ordered Hf0.5Zr0.5O2 [Pc, #7], complex of a W atom occupying a Hf lattice site and a Zr vacancy defect (W_{Hf}–Vac_{Zr}), polar orthorhombic phase, Hf and Zr in alternate (001) planes, charge -3, spin 1/2, about C1 symmetry, nucleus: W with 7 O at 1.77 to 2.50 Å, part of the defect and with the most spin by DD-PBE0 on HSE06 geometries (remark: transition-metal guests' couplings missed their lab check; the orbital term is left out, and may be large; the isotropic part lacks core polarization) → axial ¹⁸³W hyperfine coupling b (A∥ = a + 2b) -33.3 MHz